formula	space group	functional	result
CaV$_2$O$_6$	Cmce	HSE06	calculated direct gap E$_g$^dir 4.49 eV
Ba3YInSb4	No. 58	HSE06	calculated direct gap E$_g$^dir 0.82 eV; volumetric mass density 5.33 g cm⁻³
RbBaLuTeO$_6$	F$\bar{4}$3m	HSE06	calculated direct gap E$_g$^dir 4.57 eV
InAlSnO5	Pbam	r²SCAN+rVV10	calculated direct gap E$_g$^dir 1.99 eV
MgTa$_2$N$_4$	I$\bar{4}$2d	B3LYP	calculated direct gap E$_g$^dir 2.25 eV; calculated band-gap energy (incl. SOC) 2.19 eV; volumetric mass density 8.39 g cm⁻³; signed distance to the hull of all other phases (positive above) 39 meV atom⁻¹
Sr$_4$Fe$_6$O$_{12}$Te	I$\bar{4}$3m	HSE06	calculated direct gap E$_g$^dir 3.44 eV; calculated band-gap energy (incl. SOC) 3.25 eV
Ga2IrO5	P-1	r2SCAN	calculated direct gap E$_g$^dir 0.40 eV
Be$_2$AlO$_2$N	Cmc2$_1$	HSE06	calculated direct gap E$_g$^dir 6.97 eV